PET-MAD-S 1.6+D3(BJ) (machine-learned potential) predicts that ordered In$_{0.5}$Al$_{0.5}$Cl$_3$ (No. 5) (biaxially strained by -0.5% in the (001) plane) has an energy relative to the unstrained cell of 0.307 meV/atom and a mean in-plane stress, positive in tension of -0.405 GPa. PBEsol+D3 predicts that MgHgZn$_2$Te$_4$ (No. 115) has a mean electron mass of 0.09 m_e. r2SCAN predicts that KVI3 (P63/mmc) (remark: not the ground state) has a volume of 38.6 Å³/atom. PBEsol predicts that CGe$_7$ (No. 156) has an elastic Debye temperature of 366.8 K. BEEF-vdW gives FrCsTiCl$_6$ (No. 216) a transverse speed of sound in a polycrystal of 1.172 km/s and an elastic Debye temperature of 120.2 K. HSEsol+SOC predicts that Sr$_2$OI$_2$ (No. 72) (biaxially strained by -1% in the (100) plane) has a calculated band gap of 4.06 eV. r2SCAN predicts that NaBiSSe (R3m) has a volume of 25.4 Å³/atom. PBEsol gives Y$_2$Ge$_2$O$_7$ (No. 12) (+2% biaxial strain in (001), no Poisson relaxation) (remark: doubtful: two programs disagree under PBEsol) a lowest optical phonon at the zone centre (negative if imaginary) of 46.39 cm⁻¹. r2SCAN predicts that Ga$_5$N$_2$P$_2$As (No. 44) has a lowest optical phonon at the zone centre (negative if imaginary) of 73.65 cm⁻¹. HISS gives In$_2$TaAsO$_8$ (No. 65) a volume of 11.4 Å³/atom. rev-vdW-DF2 gives CrRh$_4$ (No. 87) a density of states within about 0.2 eV of the Fermi level of 1.133 states/eV per atom, a spin polarisation near the Fermi level of 17.32 % and a largest spin moment on one atom of 1.902 μB. PBEsol predicts that ordered Sn$_{0.5}$Ge$_{0.5}$ (No. 164) (pressurized to 4 GPa) has a resistivity times mean free path, ρλ (in the basal plane) of 31.49 10⁻¹⁶ Ω m² and a resistivity times mean free path, ρλ (along c) of 54.39 10⁻¹⁶ Ω m². r2SCAN predicts that MgBe$_2$Zn$_2$Te$_5$ (No. 160) (remark: doubtful) has a lattice thermal conductivity along the c axis at 300 K of 7.302 W/(m K). r2SCAN gives V$_3$Pt$_5$ (No. 38) an energy of formation of -0.52 eV/atom. PBEsol gives B2 PdCu (Pm-3m) a Poisson's ratio (Hill average) of 0.370. HLE17 gives Cu$_2$CrBr$_6$ (No. 148) (same cell size and shape as Cu$_2$MoBr$_6$) a density of states within about 0.2 eV of the Fermi level of 0.885 states/eV per atom, a spin polarisation near the Fermi level of 81.13 % and a largest spin moment on one atom of 3.452 μB. LDA predicts that AgAlTe2O8 (C2/m) has a mean electron mass of 0.35 m_e. PBEsol predicts that Al$_6$Si$_5$ (No. 167) (same cell size and shape as Al$_6$Ge$_5$) has a lowest optical phonon at the zone centre (negative if imaginary) of 67.70 cm⁻¹. rev-vdW-DF2 gives Cd5MgS4TeSe (Pm) (remark: doubtful: it includes the strain energy of another functional's geometry) an energy of formation of -0.73 eV/atom. PET-OMat-S (machine-learned potential) predicts that V$_8$Rh (No. 139) (-1.2% strain applied along the [001] axis) has a volume of 13.4 Å³/atom. PBEsol gives Ce$_3$P$_4$ (No. 166) a bulk modulus of 72 GPa. LDA gives WV$_4$C$_5$ (No. 187) (same cell size and shape as WMo$_4$C$_5$) a density of states within about 0.2 eV of the Fermi level of 1.042 states/eV per atom and a largest spin moment on one atom of 0.000 μB. HSE06+D3(BJ) gives Bi$_3$S$_3$Te$_2$ (No. 139) an energy of formation of -0.12 eV/atom. PBEsol predicts that Cr$_2$Pt$_3$ (No. 139) (same cell size and shape as V$_2$Pt$_3$) has a lowest optical phonon at the zone centre (negative if imaginary) of 64.57 cm⁻¹.